DFT results

Al2BN3, sheet by PET-MAD-S 1.6 (machine-learned potential) (remark: doubtful: the cell and its end members may not have kept one structure) → mixing energy relative to isostructural BN and AlN sheets 85.02 meV atom⁻¹
Al3BN4, sheet by SevenNet-0 (machine-learned potential) (remark: doubtful: the cell and its end members may not have kept one structure) → mixing energy relative to isostructural BN and AlN sheets 179.0 meV atom⁻¹